DFT results

When dimanganese boride [I4/mcm] (+2% biaxial strain in the (100) plane) is calculated with AM05, the density of states within about 0.2 eV of the Fermi level is 0.870 states/eV per atom, the energy relative to the unstrained cell is 12.06 meV/atom and the mean in-plane stress, positive in tension is 11.32 GPa.
When ordered Mg₀.₂₅Zn₀.₇₅S₀.₅Se₀.₅ [Cmm2] is calculated with HSE06 hybrid DFT, the theoretical smallest direct gap is 2.938 eV.